Simulation summary

We ran r²SCAN+rVV10 on tetragonal MgScZr in P4/nmm, no. 129 and found that its formation energy is -0.04 eV per atom.
We ran r2SCAN on tetragonal CsMgAs in P4/nmm, no. 129 and found that its formation energy is -0.84 eV per atom.
We ran PET-MAD-S 1.6 (machine-learned potential) on CSi5 in P3m1 and found that its formation energy is 0.26 eV per atom.
We ran PET-OMat-S (machine-learned potential) on tetragonal Mg2YSnN in P4/mmm, no. 123 and found that its formation energy is -0.78 eV per atom.
We ran SevenNet-0 (machine-learned potential) on tetragonal NbRhPtZn in I-4m2, no. 119 and found that its formation energy is -0.54 eV per atom.
When trigonal RbLiCdF6 in P312, no. 149 is calculated with LDA (remark: doubtful: it includes the strain energy of another functional's geometry), the formation energy is -2.05 eV per atom.
When Ba3OSe2 in P-3m1 is calculated with MS0, the formation energy is -2.30 eV per atom.
We ran HSE06 on cubic Ru2Si in Fm-3m, no. 225 and found that its formation energy is -0.14 eV per atom.
We ran PET-OMat-S (machine-learned potential) on tetragonal Pd2NiRu5 in I4/mmm, no. 139 and found that its formation energy is 0.21 eV per atom.
We ran r2SCAN on cubic Li4MgZn3As4 in P-43m, no. 215 and found that its formation energy is -0.70 eV per atom.
When YZr2N3 in I4/mmm is calculated with r²SCAN-L, the formation energy is -1.88 eV per atom.
When AuCu3In2 in Amm2 is calculated with MACE-MPA-0 (machine-learned potential), the formation energy is 0.00 eV per atom.
We ran r²SCAN+rVV10 on monoclinic CoFCl in P21/m, no. 11 and found that its formation energy is -1.62 eV per atom.
When CaBi2 in Cmcm is calculated with AM05 (remark: doubtful: it includes the strain energy of another functional's geometry), the formation energy is -0.56 eV per atom.
We ran mBEEF on hexagonal Zr3PtAl3Ge2 in P-62m, no. 189 and found that its formation energy is -0.85 eV per atom.
We ran SCAN on MnAlGe in Pnma (remark: doubtful: it includes the strain energy of another functional's geometry) and found that its formation energy is -0.15 eV per atom.
We ran HSE06 on NbCu3 in I4/mmm (remark: doubtful: it includes the strain energy of another functional's geometry) and found that its formation energy is 0.15 eV per atom.
We ran r2SCAN on Ti3BC3 in P4/mmm and found that its formation energy is -0.89 eV per atom.
When Ga2Al2S2Te3Se in P1 is calculated with PBEsol+D3, the formation energy is -0.56 eV per atom.
We ran LDA on InGeSbSe4 in R3m (remark: doubtful: it includes the strain energy of another functional's geometry) and found that its formation energy is -0.31 eV per atom.
We ran RPA@r²SCAN on monoclinic CaOCl in C2/m, no. 12 and found that its formation energy is -2.44 eV per atom.
We ran HSE06+D3(BJ) on monoclinic As4Se3SCl4 in Cm, no. 8 and found that its formation energy is -0.39 eV per atom.
We ran r2SCAN on tetragonal Cu2SnGeTe4 in I-42m, no. 121 and found that its formation energy is -0.05 eV per atom.
We ran MACE-MPA-0 (machine-learned potential) on Ca2Mg2SiGe in Pmc21 and found that its formation energy is -0.51 eV per atom.
We ran AM05 on cubic Hf2CoCu in Fm-3m, no. 225 and found that its formation energy is -0.25 eV per atom.
When orthorhombic Mn4CN in Fdd2, no. 43 is calculated with LDA (remark: doubtful: it includes the strain energy of another functional's geometry), the formation energy is -0.16 eV per atom.
We ran PET-OMAD-S (machine-learned potential) on tetragonal TiPd7 in I4/mmm, no. 139 and found that its formation energy is -0.39 eV per atom.
When monoclinic BaSrCa3Te5 in Cm, no. 8 is calculated with r2SCAN, the formation energy is -1.96 eV per atom.
We ran r2SCAN on tetragonal Er2PdAg in P4/mmm, no. 123 and found that its formation energy is -0.68 eV per atom.
We ran PET-OMat-S (machine-learned potential) on orthorhombic Nb3Ru6Mn2Fe in Immm, no. 71 and found that its formation energy is -0.13 eV per atom.
We ran r2SCAN on monoclinic LuNbO4 in P21/c, no. 14 and found that its formation energy is -3.34 eV per atom.
When monoclinic Bi4SOSe2Cl4 in Cm, no. 8 is calculated with LDA, the formation energy is -0.77 eV per atom.